ScAl7N8 in Cm, Pt on Al's site, an ordered alloy, on the 2a site with 4 N neighbours at a mean 1.91 Å / DD-RSH-CAM / shortest Pt–N separation, defect charge 0 2.10 Å / Pt off-site displacement, q = 0 0.34 Å / shortest Pt–N separation, defect charge -1 2.15 Å / Pt off-site displacement, q = -1 0.27 Å / shortest Pt–N separation, defect charge -2 2.09 Å / Pt off-site displacement, q = -2 0.50 Å
cubic boron nitride, Pt atom occupying a B lattice site (Pt(B)) / r²SCAN / shortest Pt–N separation, defect charge +3 1.85 Å / Pt off-site displacement, q = +3 0.05 Å / shortest Pt–N separation, defect charge +2 1.85 Å / Pt off-site displacement, q = +2 0.05 Å / shortest Pt–N separation, defect charge 0 1.89 Å / Pt off-site displacement, q = 0 0.01 Å